{"formula": "a Ga dangling bond (backed by three N) with Ge in place of the Ga near the interface of Si3N4 on the polar faces of Al0.25Ga0.75N", "case": "0.6 Å into the Al0.25Ga0.75N from interface 1, the metal face, (0001), of Al0.25Ga0.75N against Si3N4", "xc": "TASK", "remark": "one site in one model; shallow levels aren't counted", "stable charge with the Fermi level at the VBM of Al0.25Ga0.75N [e]": 2, "stable charge with the Fermi level at the CBM of Al0.25Ga0.75N [e]": 0.00}